Calculated properties

Formula, Case, Theory, Bond distance of the new Cl-Ge bond in the product state [Å]
otherwise unpassivated Si(001)-(2×1) with Ge in the topmost layer, "reaction SiCl2* → SiCl* + Cl* (decomposition of an adsorbed fragment; the group's Cl moves to a surface Ge atom that is two bonds from its site) bridging the two atoms of one dimer (Ge and Ge), A = 2.36 nm² per surface cell", r2SCAN+rVV10, 2.21